{"formula": "Ga3O4", "sg": "#12", "case": "compare: mixture", "xc": "RPBE against the same mixture", "RPBE energy relative to the mixture of competing phases [meV atom⁻¹]": -24}
{"formula": "Dy2Ni3B6", "sg": "#65", "case": "compare: mixture", "xc": "RPBE against the same mixture", "RPBE energy relative to the mixture of competing phases [meV atom⁻¹]": 7}
{"formula": "Sr3Nb3Mo4S14F3", "sg": "#1", "case": "compare: mixture", "xc": "RPBE against the same mixture relaxed again", "RPBE energy relative to the mixture of competing phases [meV atom⁻¹]": 34}
{"formula": "Lu2Ta3N4", "sg": "#194", "case": "compare: mixture", "xc": "RPBE against the same mixture relaxed again", "RPBE energy relative to the mixture of competing phases [meV atom⁻¹]": 38}
{"formula": "Mg4W3Mo3O16", "sg": "#156", "case": "compare: mixture", "xc": "RPBE against the same mixture relaxed again", "RPBE energy relative to the mixture of competing phases [meV atom⁻¹]": 36}
{"formula": "BaGa3AlThN6", "sg": "#1", "case": "compare: mixture", "xc": "RPBE against the same mixture relaxed again", "RPBE energy relative to the mixture of competing phases [meV atom⁻¹]": 90}
{"formula": "Ni3InGa2", "sg": "#191", "case": "compare: mixture", "xc": "RPBE against the same mixture", "RPBE energy relative to the mixture of competing phases [meV atom⁻¹]": -7}
{"formula": "BeGa2GeN4", "sg": "P-42m", "case": "compare: mixture", "xc": "RPBE against the same mixture relaxed again", "RPBE energy relative to the mixture of competing phases [meV atom⁻¹]": 32}
{"formula": "Pb4Bi2Te", "sg": "R-3m", "case": "compare: mixture", "xc": "RPBE against the same mixture relaxed again", "RPBE energy relative to the mixture of competing phases [meV atom⁻¹]": 53}
{"formula": "Ni5O4S", "sg": "P63/mmc", "case": "compare: mixture", "xc": "RPBE against the same mixture relaxed again", "RPBE energy relative to the mixture of competing phases [meV atom⁻¹]": 54}
{"formula": "Mg6AgZn3", "sg": "P63mc", "case": "compare: mixture", "xc": "RPBE against the same mixture relaxed again", "RPBE energy relative to the mixture of competing phases [meV atom⁻¹]": 32}
{"formula": "Hf2ZnGe2As2", "sg": "#115", "case": "compare: mixture", "xc": "RPBE against the same mixture relaxed again", "RPBE energy relative to the mixture of competing phases [meV atom⁻¹]": 42}